| crystal | space group | theory | average of the 12 shortest interatomic distances from the Rh site [Å] |
|---|---|---|---|
| Rh3Pt2Ni | C2/m, no. 12 | r2SCAN meta-GGA | 2.702 |
| Rh2Co | C2/m, no. 12 | r2SCAN meta-GGA | 2.653 |
| Pt4RhCu5 | C2/m | r2SCAN meta-GGA | 2.676 |